First-principles data

1. LiScSSe (space group P3m1): PBEsol a 3.788 Å, c lattice constant 6.583 Å, theoretical density 3.307 g/cm3, mean nearest-neighbor separation 2.453 Å
2. NaCl-type magnesium selenide, -3% uniaxial strain along [111], other dimensions held: PBEsol strain energy E_s 8.135 meV atom⁻¹, tension-positive uniaxial stress -3.850 GPa
3. CoGa2Al6 (space group P-62m): SevenNet-0 (machine-learned potential) (remark: doubtful: it relaxed to a cell whose proportions differ from the given one's by over 8%) average volume per atom 17 Å3/atom
4. BaSrCa3O5 (space group Cm): r²SCAN (remark: doubtful) hole effective mass m_h* harmonically averaged over directions 0.949 m_0
5. InGaAsBi (space group I2_12_12_1), on the lattice of InGaAsSb: r2SCAN+D3(BJ) calculated energy band gap 0.0 eV
6. ScGaAlN3 (space group P6_3mc): PBEsol θ_D from elastic constants 606.2 K
7. SnIn4Se7 (space group P-3m1): rVV10 average volume per atom 27 Å3/atom
8. rock-salt strontium oxide (space group Fm-3m), -1.2% biaxial strain in the (110) plane: r²SCAN theoretical density 5.064 g/cm3, mean nearest-neighbor separation 2.554 Å, shortest bond length from O to its first coordination sphere 2.554 Å, distance from O to its farthest first-shell neighbor 2.580 Å, lattice strain Δd/d_0 of the (110) planes 0.786 % [measured: unstrained SrO (cubic, Fm-3m): density 4.99 g/cm³ (single crystal, 300 K)]
9. TiNb3C2N2 (space group I4/mmm): HSE06 density of electronic states g(E) within roughly 0.2 eV on either side of the Fermi level 0.331 states/eV per atom
10. Sb4AlNAs4 (space group I-4): AM05 density of electronic states g(E) within roughly 0.2 eV on either side of the Fermi level 0.194 states/eV per atom
11. MgHgTe2 (space group P3m1): PET-OMAD-S (machine-learned potential) lowest zone-center optical phonon frequency (negative if imaginary) 20.90 cm⁻¹, orientation-averaged phonon thermal conductivity at 300 K 1.210 W/(m·K), lattice thermal conductivity perpendicular to the c axis at 300 K 1.328 W/(m·K), c-axis lattice thermal conductivity at 300 K 0.972 W/(m·K), mean κ_lat of the monoisotopic crystal at T = 300 K 1.215 W/(m·K)
12. Ru3PdAl4 (space group Im-3m): WC density of electronic states g(E) within roughly 0.4 eV on either side of the Fermi level 0.622 states/eV per atom